First-principles data

PBEsol gives VMoP2 (space group P3m1) a D(E) averaged from about 0.4 eV below to about 0.4 eV above EF of 0.500 states/eV per atom, a maximum zone-centre phonon frequency ω_max of the modelled cell of 455.7 1/cm and a relative energy vs. P63/mmc ordering of 44.79 meV per atom.